Computed values

r2SCAN meta-GGA run on ceria (CeO2) (space group Fm-3m), interstitial Co (remark: this charge state isn't settled) finished: Bader charge of the Co atom (defect charge +5) = 1.48 e
r2SCAN+rVV10 run on unpassivated CoO(100) surface, top Co atom (originally bonded to 5 O) carrying 2 Cl and 2 PMe3 (the surface has 2 H on its O atoms), 1.42 nm² cell finished: Bader charge of the Co atom = 0.91 e, total Bader charge of the ligands = -1.08 e, outward displacement of the Co atom = 2.17 Å, length of the Co atom's shortest bond to the surface = 1.91 Å, number of the Co atom's remaining bonds to the surface = 1